Si [#227], S replacing Si at the 90° Lomer dislocation, Burgers vector 1/2⟨110⟩, line along ⟨110⟩, glide plane (001), core structure: 5/7 ring, one defect per 15.4 Å of line
functional: DFT (r2SCAN)
remark: the crystal between the cell's cores is strongly sheared
distance between S and its closest neighboring atom at the core, charge +1: 2.25 Å
q_Löwdin(S) at the dislocation core, defect charge q = +1: -0.09 e
Hirshfeld magnetic moment of S at the dislocation core in charge state +1: 0.04 μB
distance r from the core center, most stable site, charge state +1: 5.2 Å
excess Voronoi volume of its most stable site in the clean dislocation core, for charge state +1: 1.9 %

GaP [F-43m], S on P's site at the P core of the 30° Shockley partial, Burgers vector 1/6⟨112⟩, line along ⟨110⟩, glide plane (111), core structure: glide set, with its core atoms paired along the line, one defect per 15.4 Å of line
functional: DFT (r2SCAN)
distance between S and its closest neighboring atom at the core, charge -1: 2.31 Å
q_Löwdin(S) at the dislocation core, defect charge q = -1: -0.21 e
distance r from the core center, most stable site, charge state -1: 0.8 Å
excess Voronoi volume of its most stable site in the clean dislocation core, for charge state -1: 1.3 %